Calculated properties

According to DFT (r2SCAN), an O atom (bonded to 1 In and 2 Zn; 3.70 Å from the defect) at interstitial H (charge +1; as a hydroxyl; nearest metals Zn at 2.3 Å, Zn at 2.4 Å, Zn at 2.5 Å, Zn at 2.5 Å and Zn at 2.8 Å) in a-In-Zn-O (cation ratio In:Zn = 1:5) (remark: such values missed their lab check; a learned potential made the glass) has a ¹⁷O quadrupole coupling constant (C_Q) of 3.29 MHz and a quadrupolar asymmetry parameter η_Q of 0.58.